Computed values

Compound; Space group; System; Method; Remark; Surface energy per unit area [J/m²]
(11-20)-oriented Pd6AuIn8 surface; R-3; 7.8 Å thick film; DFT (PBEsol); -; 1.22
(110)-oriented AgCuAl3 surface; I4mm; 7.9 Å thick film; EAM (force field); -; 1.12
(100)-oriented Ga2BAs3 surface; I-4m2; 9.4 Å thick film; r2SCAN meta-GGA; -; 0.73
(11-20)-oriented InSn3 surface; P-6m2; 6.6 Å thick film; DFT (PBEsol); -; 0.38
Hf2Co2Zn; Immm; (010) surface, 10.3 Å film; HSE06 hybrid DFT; doubtful: it includes the strain energy of another functional's geometry; 2.09
(110)-oriented Fe7Ga3 surface; C2/m; 10.5 Å thick film; r2SCAN meta-GGA; -; 2.18
(100)-oriented InGa2As3 surface; C2; 18.4 Å thick film; DFT (PBEsol); -; 0.62
Fr2ThI6; P-3m1; (10-10) surface, 14.5 Å film; PET-MAD-S 1.6 (machine-learned potential); -; 0.09